4H-SiC (P63mc), Cl on C's site next to Mg on Si's site, 4H polytype, charge +1, on the C site with 4 Si at 1.89 Å and the Si site with 4 C at 1.89 to 1.90 Å, atom: Mg with 3 C at 2.01 Å and 1 Cl at 2.33 Å, part of the defect / PBEsol ΔSCF on r²SCAN geometries (remark: such values missed their lab check, which had only other elements; the frozen core may make Mg's shifts 10 to 20% too large) / Mg 2p binding energy minus that of magnesium substituting for silicon in charge state -2: 1.64 eV
the gas-phase ion-pair formation e⁻ + ScH(NMe2)2 → Sc(NMe2)2⁺ + H⁻ + e⁻ / ωB97M-V//ωB97X-D3(BJ) (remark: not checked against measurements) / thermochemical onset at 0 K: 7.78 eV